First-principles data

With DFT-PBEsol, we obtain for calcite-type scandium borate [No. 167] a directional harmonic mean hole mass ⟨1/m_h*⟩⁻¹ of 1.621 m_e, a Voigt–Reuss–Hill shear modulus of 80.70 GPa, a Young's modulus (Voigt–Reuss–Hill average) of 209.4 GPa, an elastic stiffness c11 of 339.3 GPa and an elastic stiffness c12 of 136.8 GPa.